{"compound": "TaNb3Bi4", "space_group": "Pmm2", "system": "-1% uniaxial strain along [001]", "method": "DFT (PBE)", "maximum first-shell bond length around bismuth [angstrom]": 2.898, "average lateral strain [%]": 0.303}
{"compound": "TaBiBa2O6", "space_group": "Pmm2", "system": "under uniaxial strain of +3% in the [001] direction", "method": "DFT (PBE)", "maximum first-shell bond length around bismuth [angstrom]": 2.454, "average lateral strain [%]": -1.016}
{"compound": "NbBiBr8", "space_group": "C2/m", "system": "-0.75% biaxial strain parallel to (001)", "method": "PBE+D3(BJ)", "maximum first-shell bond length around bismuth [angstrom]": 2.901, "ε⊥ (normal to the (001) plane) [%]": 0.514}
{"compound": "V3Bi3N8", "space_group": "Pm", "system": "under uniaxial strain of +1.2% in the [100] direction", "method": "DFT (PBE)", "maximum first-shell bond length around bismuth [angstrom]": 2.340, "average lateral strain [%]": -0.197}
{"compound": "bismuth selenochloride (BiSeCl)", "space_group": "Pnma", "system": "under an applied pressure of 3 GPa", "method": "DFT (PBE)", "remark": "doubtful: the cell's symmetry or starting geometry may have kept it from a lower structure", "maximum first-shell bond length around bismuth [angstrom]": 2.910, "volumetric strain [%]": -16.48}
{"compound": "BiMnS2Cl", "space_group": "C2/m", "system": "+2% biaxial strain parallel to (001)", "method": "DFT (PBEsol)", "maximum first-shell bond length around bismuth [angstrom]": 2.962, "ε⊥ (normal to the (001) plane) [%]": -1.503}
{"compound": "Ta2Nb2AsBi3", "space_group": "C2", "system": "-2% biaxial strain parallel to (001)", "method": "DFT (LDA)", "maximum first-shell bond length around bismuth [angstrom]": 2.885, "ε⊥ (normal to the (001) plane) [%]": 0.880}
{"compound": "BiAsSb6Se12", "space_group": "Pm", "system": "+1% biaxial strain parallel to (001)", "method": "PBE+D3(BJ)", "maximum first-shell bond length around bismuth [angstrom]": 2.976, "ε⊥ (normal to the (001) plane) [%]": -1.051}
{"compound": "Bi3SbTe6", "space_group": "Cm", "system": "-1% biaxial strain parallel to (100)", "method": "PBE+D3(BJ)", "maximum first-shell bond length around bismuth [angstrom]": 3.235, "ε⊥ (normal to the (100) plane) [%]": 1.078}
{"compound": "Bi2S3", "space_group": "Pnma", "system": "-1% uniaxial strain along [010]", "method": "PBE+D3(BJ)", "maximum first-shell bond length around bismuth [angstrom]": 3.214, "average lateral strain [%]": 0.317}
{"compound": "BiLiI4", "space_group": "Imma", "system": "-1% biaxial strain parallel to (001)", "method": "DFT (r2SCAN)", "maximum first-shell bond length around bismuth [angstrom]": 3.114, "ε⊥ (normal to the (001) plane) [%]": 0.929}
{"compound": "Ni2GaBi", "space_group": "Pmn21", "system": "-1.5% uniaxial strain along [001]", "method": "DFT (PBE)", "maximum first-shell bond length around bismuth [angstrom]": 3.426, "average lateral strain [%]": 0.603}
{"compound": "Ga5P2Bi3", "space_group": "Imm2", "system": "-3% biaxial strain parallel to (100)", "method": "DFT (PBE)", "maximum first-shell bond length around bismuth [angstrom]": 2.732, "ε⊥ (normal to the (100) plane) [%]": 2.146}
{"compound": "BiSbTe3", "space_group": "Cc", "system": "under an applied pressure of 1.5 GPa", "method": "DFT (PBE)", "maximum first-shell bond length around bismuth [angstrom]": 3.569, "volumetric strain [%]": -7.036}
{"compound": "Bi-IV", "space_group": "Cmce", "system": "+0.8% biaxial strain in the (001) plane", "method": "DFT (PBEsol)", "maximum first-shell bond length around bismuth [angstrom]": 3.739, "ε⊥ (normal to the (001) plane) [%]": -0.595}
{"compound": "BiZn", "space_group": "Pbca", "system": "+4.5% biaxial strain parallel to (001)", "method": "DFT (PBEsol)", "maximum first-shell bond length around bismuth [angstrom]": 3.075, "ε⊥ (normal to the (001) plane) [%]": -4.463}
{"compound": "Bi4PO4I", "space_group": "C2/m", "system": "+1% biaxial strain parallel to (010)", "method": "DFT (PBEsol)", "maximum first-shell bond length around bismuth [angstrom]": 2.427, "ε⊥ (normal to the (010) plane) [%]": -0.615}
{"compound": "Hf2BiKO6", "space_group": "Amm2", "method": "DFT (PBE)", "maximum first-shell bond length around bismuth [angstrom]": 2.455}
{"compound": "CuBiSCl2", "space_group": "Cmcm", "system": "-3% uniaxial strain along [010]", "method": "DFT (PBE)", "maximum first-shell bond length around bismuth [angstrom]": 3.204, "average lateral strain [%]": 0.763}
{"compound": "Bi2Se3", "space_group": "Pnma", "method": "PBE+D3(BJ)", "maximum first-shell bond length around bismuth [angstrom]": 3.386}
{"compound": "Ga6SbBi5", "space_group": "Cm", "system": "under uniaxial strain of -4.5% in the [010] direction", "method": "DFT (PBEsol)", "maximum first-shell bond length around bismuth [angstrom]": 2.744, "average lateral strain [%]": 1.309}
{"compound": "Ba10InAl10Bi", "space_group": "Pmm2", "system": "+1.6% biaxial strain in the (001) plane", "method": "DFT (r2SCAN)", "maximum first-shell bond length around bismuth [angstrom]": 3.765, "ε⊥ (normal to the (001) plane) [%]": -0.758}
{"compound": "In3GaSbBi3", "space_group": "Pmm2", "system": "under uniaxial strain of -1% in the [100] direction", "method": "DFT (PBEsol)", "maximum first-shell bond length around bismuth [angstrom]": 3.132, "average lateral strain [%]": 0.447}
{"compound": "ordered BiSbSe1.5Te1.5", "space_group": "Cm", "system": "under an applied pressure of 4.5 GPa", "method": "PBE+D3(BJ)", "maximum first-shell bond length around bismuth [angstrom]": 3.189, "volumetric strain [%]": -8.282}